| compound | system | method | remark | monolayer formation energy per molecule from the uncoated substrate and the vapor (negative values favorable) [eV] |
|---|---|---|---|---|
| adsorbate-free Al(111) surface | ordered monolayer of the phosphonic acid C11H25O4P (R-PO(OH)2 → RPO3H* + ½ H2, R = 11-hydroxyundecyl), 1-molecule cell, 4.84 molecules/nm² | BEEF-vdW on rev-vdW-DF2 geometries | not checked against measurements; a thicker slab binds a little more weakly | -2.75 |